DFT results

TaB (001) [Fm-3m, cubic] (t_film = 13.8 Å) was studied in GGA-PBE, where its surface formation energy equals 2.15 J m-2.
Within LDA, the (100) surface of Ga3SbS4 [I4/mmm] (13.7 Å film) (remark: doubtful: it includes the strain energy of another functional's geometry) is found to have a surface formation energy of 0.32 J m-2.
Within GGA-PBE, Mg2CdZnS4 (11-20) [P3m1, trigonal] (t_film = 6.0 Å) is found to have a surface formation energy of 0.46 J m-2.
The (110) surface of thortveitite (Sc2Si2O7) [C2/m, monoclinic] (t_film = 10.3 Å) was studied in LDA (remark: doubtful: it includes the strain energy of another functional's geometry), where its surface formation energy equals 1.18 J m-2.
RhF3 (11-20) [R-3c, rhombohedral] (t_film = 9.8 Å) was studied in GGA-PBEsol, where its surface formation energy equals 1.22 J m-2.
The (001) surface of Pt2Mo-type VNi2 [Immm] (11.3 Å film) was studied in PET-MAD-S 1.6 (machine-learned potential), where its surface formation energy equals 2.83 J m-2.
Within r2SCAN+D4, ordered Cd0.8Hg0.2Te (100) [I-4, tetragonal] (t_film = 20.5 Å) (remark: doubtful: it includes the strain energy of another functional's geometry) is found to have a surface formation energy of 0.57 J m-2.
ordered Zr0.5Ti0.5Si (100) [Pmn2_1, orthorhombic] (t_film = 3.7 Å) was studied in r2SCAN+SOC (remark: doubtful: it includes the strain energy of another functional's geometry), where its surface formation energy equals 1.97 J m-2.